{"formula": "MnTa3", "sg": "Pm-3n", "case": "neutral antisite Mn on the Ta sublattice (Mn_Ta), 32-atom cell", "xc": "HSE12s", "remark": "doubtful: the cells may be in different spin or electronic states, so their differences needn't come from the stated change", "near-Fermi-level density of states (DOS, window half-width ≈ 0.4 eV) [states/eV per atom]": 0.698}
{"formula": "RhIrMo4Nb2", "sg": "Pm", "xc": "BLYP", "near-Fermi-level density of states (DOS, window half-width ≈ 0.4 eV) [states/eV per atom]": 1.102}